Simulation summary

DFT-r2SCAN run on GaTlLi2Se4 (Fmm2, #42) finished: calculated band gap = 1.08 eV
GAM run on SbOCl (P4/nmm, #129), on the lattice of GdOCl finished: calculated band gap = 1.74 eV
DFT-PBEsol run on SnMn4Se8 (R-3m, #166), no spin finished: calculated band gap = 0.00 eV
DFT-PBEsol run on ordered Sr0.5Ca0.5SO4 (R-3, #148) finished: bulk modulus = 57 GPa
DFT-r2SCAN run on In3Al3P2N3Sb (Pmm2, #25) finished: volume = 18.3 Å³ per atom
LDA+U run on Cr2CaS4 (P2/m, #10), spins parallel finished: largest spin moment on one atom = 2.869 μB
DFT-PBEsol run on CoRuZrGe (P-43m, #215) finished: formation energy = -0.51 eV per atom
PET-OMAD-S (machine-learned potential) run on ordered CdSnAs0.5Sb1.5 (C2, #5) finished: volume = 32.5 Å³ per atom